formation of Ir(CH2CHCH2)(SiH2Cl)Cl(CO)3 from Ir(CH2CHCH2)(CO)3 and SiH2Cl2 by gas-phase oxidative addition | transition-state theory with Eckart tunneling on PBE0-D3(BJ)//ωB97X-D3(BJ) (remark: the same calculation in ωB97M-V missed its lab check on rates; may be far slower at low pressure) | log10 of the bimolecular rate constant in cm³/(molecule·s) at 100 °C (high-pressure limit): -31.1 | log10 of the bimolecular rate constant in cm³/(molecule·s) at 200 °C (high-pressure limit): -27.7 | log10 of the bimolecular rate constant in cm³/(molecule·s) at 300 °C (high-pressure limit): -25.5 | log10 of the bimolecular rate constant in cm³/(molecule·s) at 400 °C (high-pressure limit): -23.9